Computed values

With DFT-PBEsol, we obtain for monoclinic CsRbMg3SiAs4 (P2, monoclinic) a hole effective mass (harmonic mean over directions) of 0.864 m0, a Hill shear modulus of 16.82 GPa, a Hill-averaged Young's modulus of 41.20 GPa, a frequency of the highest optical mode at Γ in the computed cell of 370.6 cm⁻¹, a mixing enthalpy with respect to C222 Rb2Mg3SiAs4 and C222 Cs2Mg3SiAs4 of 0.577 meV/atom and a Poisson's ratio (Voigt–Reuss–Hill average) of 0.225.
Calculations on monoclinic ordered Cs1.5Rb0.5AuP (Pm, monoclinic) with DFT-PBEsol yield a hole effective mass (harmonic mean over directions) of 0.903 m0, a Hill shear modulus of 6.88 GPa, a Hill-averaged Young's modulus of 18.49 GPa, a Poisson's ratio (Voigt–Reuss–Hill average) of 0.343, a polycrystalline P-wave velocity of 2.194 km s⁻¹ and an isotropic aggregate VS of 1.072 km s⁻¹.
Calculations on rhombohedral ordered Cd0.8Zn0.2S0.8Se0.2 (R3m, rhombohedral) with DFT-PBEsol yield a hole effective mass (harmonic mean over directions) of 0.268 m0, a Hill shear modulus of 19.17 GPa, a Hill-averaged Young's modulus of 52.13 GPa, a stiffness matrix element C11 of 92.58 GPa and a stiffness matrix element C12 of 48.13 GPa.
Calculations on BeZnCd2Se4 (P-42m) with MN15-L yield a hole effective mass (harmonic mean over directions) of 0.369 m0.
Calculations on tetragonal Fr2CsH3 (I4/mmm, tetragonal) with r2SCAN+D3(BJ)-ATM yield a hole effective mass (harmonic mean over directions) of 0.642 m0.
With DFT-PBEsol, we obtain for rhombohedral Ba2SbCl (R-3m, rhombohedral) a hole effective mass (harmonic mean over directions) of 0.561 m0, a Hill shear modulus of 13.02 GPa, a Hill-averaged Young's modulus of 32.78 GPa, a stiffness matrix element C11 of 47.60 GPa and a stiffness matrix element C12 of 17.98 GPa.
Calculations on cubic LiBeP (F-43m, cubic) with TASK yield a hole effective mass (harmonic mean over directions) of 0.288 m0.
With GAM, we obtain for tetragonal ordered Hf0.5Zr0.5SnS4 (I-4m2, tetragonal) (remark: doubtful) a hole effective mass (harmonic mean over directions) of 2.379 m0.
Calculations on Cs3Ga3SbAs2H3 (R3) with DFT-r2SCAN (remark: doubtful) yield a hole effective mass (harmonic mean over directions) of 0.166 m0.
Calculations on triclinic Cd4Zn2Se2TeS3 (P1, triclinic) with DFT-r2SCAN yield a hole effective mass (harmonic mean over directions) of 0.346 m0, a frequency of the highest optical mode at Γ in the computed cell of 303.8 cm⁻¹ and a mixing enthalpy with respect to Cmc21 Cd2ZnSeTe2 and Cmc21 Cd2ZnSeS2 of 11.24 meV/atom.
Calculations on orthorhombic Cd2AlAsN4 (Pmn21, orthorhombic) with DFT-PBEsol (remark: doubtful) yield a hole effective mass (harmonic mean over directions) of 1.165 m0.
With DFT-PBEsol, we obtain for monoclinic NaTlSe2S (Cm, monoclinic) a hole effective mass (harmonic mean over directions) of 0.407 m0, a Hill shear modulus of 9.09 GPa, a Hill-averaged Young's modulus of 24.04 GPa, a Poisson's ratio (Voigt–Reuss–Hill average) of 0.322 and a polycrystalline P-wave velocity of 2.570 km s⁻¹.
Calculations on rhombohedral KSc2NbO6 (R3, rhombohedral) with OFR2 (remark: doubtful) yield a hole effective mass (harmonic mean over directions) of 1.961 m0.
Calculations on monoclinic ordered CsNaMg0.5Zn0.5O2 (C2, monoclinic) with DFT-PBEsol (remark: doubtful) yield a hole effective mass (harmonic mean over directions) of 1.936 m0.
With DFT-r2SCAN, we obtain for tetragonal LiZn2GaS4 (I-42m, tetragonal) a hole effective mass (harmonic mean over directions) of 0.590 m0.
With TASK, we obtain for monoclinic Cd3SbBrCl2 (Pm, monoclinic) a hole effective mass (harmonic mean over directions) of 0.320 m0.